r2SCAN+rVV10 run on SiO2(001) (P41212)/C(100) (Fd-3m) stack finished: W_sep = 3.28 J m-2, shortest nearest-neighbour distance across the interface = 1.40 Å, interface dipole potential = 1.15 eV
r2SCAN+rVV10 run on Pm-3m PdCu3(100) on P4/nmm BiOF(001) (remark: this method failed a lab check: work of separation) finished: W_sep = 1.08 J m-2
r2SCAN+rVV10 run on Fm-3m Ag(111) on P3121 Se(10-10) (remark: this method failed a lab check: work of separation) finished: W_sep = 0.75 J m-2
r2SCAN+rVV10 run on Ti2AlC(0001) (P63/mmc)/FeGa3(111) (P42/mnm) stack (remark: this method failed a lab check: work of separation) finished: W_sep = 3.94 J m-2